Formula  Space group  Case  Functional  Remark  d_min(Al–Al) at peak stress (neighbor pairs of the unstrained lattice) [Å]  Longest Al–Al bond length at peak stress (bonds as defined in the unstrained crystal) [Å]  Shortest Pt–Al bond length at peak stress among bonds present in the unstrained crystal [Å]  Length of the longest original Pt–Al bond at the stress maximum [Å]
PtAl₂  Fm3̄m  fluorite phase, (111)[11̄0] shear deformation with the remaining strain components free to relax  r²SCAN  past the first instability in r2SCAN  2.81  3.28  2.54  2.58